First-principles data

| Compound | Symmetry | System | Functional | Remark | Substitution energy [eV] |
|---|---|---|---|---|---|
| L12 CrPt3 | Pm-3m | Cu at the Cr position, 1 of 8 replaced | PBEsol | doubtful | 0.42 |
| tetragonal LiUN2 | I4_1/amd | O at the N position, 1 of 16 replaced | SOGGA | doubtful: it includes the strain energy of another functional's geometry | -2.33 |
| chalcopyrite MgSiAs2 | - | Zn at the Si position, 1 of 10 replaced | N12 | - | 1.63 |
| Sc2VNi9 | P4/mmm | Zr substituting for V, 1 in 4 | GAM | doubtful: it includes the strain energy of another functional's geometry | -0.60 |